Computed values

harmonic transition-state theory on rev-vdW-DF2 predicts that bond cleavage in CH3CH2I* yielding C2H5* and I* on the (111) facet of Ir after preadsorption of 1.9 C5H4Et per nm² (in-plane cell area 1.61 nm²) (remark: this method missed its lab check on clean surfaces' barriers; further bonds break past the saddle) has a log10 of the forward rate constant in s⁻¹ at 200 °C of 10.0, a log10 of the forward rate constant in s⁻¹ at 300 °C of 10.5, a log10 of the forward rate constant in s⁻¹ at 400 °C of 10.9 and a common logarithm of the rate constant of the back reaction in s⁻¹ per site, at 300 °C and unit coverages of -0.4.

harmonic transition-state theory on optB88-vdW//rev-vdW-DF2 gives the dissociation of adsorbed CH2CHCHC into adsorbed CHCHCHC and H on Rh(100) (remark: the same calculation in rev-vdW-DF2 missed its lab check on barriers) a log10 of the forward rate constant in s⁻¹ at 200 °C of 9.7, a log10 of the forward rate constant in s⁻¹ at 300 °C of 10.3, a log10 of the forward rate constant in s⁻¹ at 400 °C of 10.8 and a common logarithm of the rate constant of the back reaction in s⁻¹ per site, at 300 °C and unit coverages of 8.1.

harmonic transition-state theory on optB88-vdW//rev-vdW-DF2 gives NH3(a) → NH2(a) + H(a) on the Mo(321) surface with a preadsorbed fluorine density of 10.8 atoms/nm² (in-plane cell area 1.11 nm²) (remark: the same calculation in rev-vdW-DF2 missed its lab check on clean surfaces' barriers) a log10 of the forward rate constant in s⁻¹ at 200 °C of 2.1, a log10 of the forward rate constant in s⁻¹ at 300 °C of 3.8, a log10 of the forward rate constant in s⁻¹ at 400 °C of 5.1 and a common logarithm of the rate constant of the back reaction in s⁻¹ per site, at 300 °C and unit coverages of 2.7.

harmonic transition-state theory on optB88-vdW//rev-vdW-DF2 gives the reaction Ru(chd)(CO)3* → Ru(chd)(CO)2* + CO* on Ru(10-11) (chd: 1,3-cyclohexadiene) (remark: the same calculation in rev-vdW-DF2 missed its lab check on barriers; no saddle, as the path falls straight to the products) a log10 of the forward rate constant in s⁻¹ at 200 °C of 11.6, a log10 of the forward rate constant in s⁻¹ at 300 °C of 11.9, a log10 of the forward rate constant in s⁻¹ at 400 °C of 12.0, a common logarithm of the rate constant of the back reaction in s⁻¹ per site, at 300 °C and unit coverages of 7.1 and a reactive sticking coefficient at 300 °C (log10) of 0.0.

harmonic transition-state theory on optB88-vdW//rev-vdW-DF2 predicts that the AlH(CH3)2Cl + RuCl3 → Al(CH3)2Cl + RuHCl3 reaction with all species adsorbed on Al/Ru-terminated RuAl(110) (remark: the same calculation in rev-vdW-DF2 missed its lab check on barriers; an earlier saddle may be higher) has a log10 of the site-normalized forward rate constant in s⁻¹ at unit coverages, 200 °C of 13.0, a log10 of the site-normalized forward rate constant in s⁻¹ at unit coverages, 300 °C of 13.1, a log10 of the site-normalized forward rate constant in s⁻¹ at unit coverages, 400 °C of 12.9 and a common logarithm of the rate constant of the back reaction in s⁻¹ per site, at 300 °C and unit coverages of 6.7.

harmonic transition-state theory on rev-vdW-DF2 predicts that the reaction SiH4* + Cl* → SiH3* + HCl* on Si-terminated tetragonal MoSi2(112) precovered with 8.1 Cl per nm² (in-plane cell area 1.24 nm²) (remark: this method missed its lab check on clean surfaces' barriers; the surface itself rearranges; the layer has a lower arrangement that the search missed; the barrier may be too high, as the path starts above the reactants' lowest state; the layer rearranges into a higher form than its reference, and a lower one may exist; may include a further rebuilding of the surface) has a log10 of the site-normalized forward rate constant in s⁻¹ at unit coverages, 200 °C of -7.6, a log10 of the site-normalized forward rate constant in s⁻¹ at unit coverages, 300 °C of -4.2 and a log10 of the site-normalized forward rate constant in s⁻¹ at unit coverages, 400 °C of -1.8.

harmonic transition-state theory on r2SCAN+rVV10//rev-vdW-DF2 gives the bond-breaking step that turns adsorbed SiF2I2 into adsorbed SiF2I plus iodine adatom on Co/Si-terminated CoSi2(110) (remark: the same calculation in rev-vdW-DF2 missed its lab check on barriers) a log10 of the forward rate constant in s⁻¹ at 200 °C of 10.3, a log10 of the forward rate constant in s⁻¹ at 300 °C of 10.7, a log10 of the forward rate constant in s⁻¹ at 400 °C of 10.9, a common logarithm of the rate constant of the back reaction in s⁻¹ per site, at 300 °C and unit coverages of -4.9 and a reactive sticking coefficient at 300 °C (log10) of 0.0.

harmonic transition-state theory on rev-vdW-DF2 gives the reaction Al(C2H5)2(EtCp)* → Al(C2H5)2* + (EtCp)* on Al-terminated NiAl(100) (remark: this method missed its lab check on barriers; an adsorbate's ring lies on the surface, and has nearly left its metal) a log10 of the forward rate constant in s⁻¹ at 200 °C of 6.8, a log10 of the forward rate constant in s⁻¹ at 300 °C of 8.0 and a log10 of the forward rate constant in s⁻¹ at 400 °C of 8.9.

harmonic transition-state theory on RPBE//rev-vdW-DF2 predicts that the reaction HCHO* → CH2* + O* on Al/Cu-terminated η2-CuAl(001) (axes b < c < a) has a log10 of the forward rate constant in s⁻¹ at 200 °C of 2.9, a log10 of the forward rate constant in s⁻¹ at 300 °C of 4.7, a log10 of the forward rate constant in s⁻¹ at 400 °C of 6.0, a common logarithm of the rate constant of the back reaction in s⁻¹ per site, at 300 °C and unit coverages of -1.9 and a reactive sticking coefficient at 300 °C (log10) of 0.0.

harmonic transition-state theory on rev-vdW-DF2 predicts that the reaction SiF(CH3)3* → SiF(CH3)2* + CH3* on Pt(111) (remark: this method missed its lab check on barriers) has a log10 of the forward rate constant in s⁻¹ at 200 °C of 1.2, a log10 of the forward rate constant in s⁻¹ at 300 °C of 3.0, a log10 of the forward rate constant in s⁻¹ at 400 °C of 4.3, a common logarithm of the rate constant of the back reaction in s⁻¹ per site, at 300 °C and unit coverages of -5.1 and a reactive sticking coefficient at 300 °C (log10) of -8.3.

harmonic transition-state theory on optB88-vdW//rev-vdW-DF2 predicts that the reaction Hf(NH2)Cp2Cl* → HfCp2(NH)Cl* + H* on Hf/N-terminated HfN(100) (remark: the same calculation in rev-vdW-DF2 missed its lab check on barriers) has a log10 of the forward rate constant in s⁻¹ at 200 °C of -2.3, a log10 of the forward rate constant in s⁻¹ at 300 °C of 0.4, a log10 of the forward rate constant in s⁻¹ at 400 °C of 2.3 and a common logarithm of the rate constant of the back reaction in s⁻¹ per site, at 300 °C and unit coverages of -1.9.